Formula, Symmetry, Functional, Density of states effective mass for electrons mde with the HSE06 hybrid functional [m_0], Smallest HSE06 direct gap between the first and second conduction bands near the band edge [eV], Assured HSE06 electron DOS effective mass [m_0], HSE06-calculated limited DOS effective mass of electrons [m_0]
ZrICl, R3m, "a calculation of masses (PBEsol's bands fitted to HSE06's, with spin-orbit coupling)", 1.57, 0.99, 1.57, 1.57